Simulation summary

PBEsol with a finer k-mesh on r2SCAN+rVV10 geometries gives the Pt(110)/ZrO2(100)/Pt(110) heterostructure in short circuit with ZrO2 in the P42/nmc phase (8 cation planes thick, clamped to the polar phase's lattice, pseudocubic indices, fourfold axis in the plane along the polar phase's long axis, fcc Pt strained to fit the film, abrupt single-domain model) (remark: not checked against measurements; the electrode is strained by up to 5.3%; an electrode reconstructed; an electrode reconstructed in the reference capacitor) an energy relative to the same capacitor with a polar film of 37 meV per formula unit.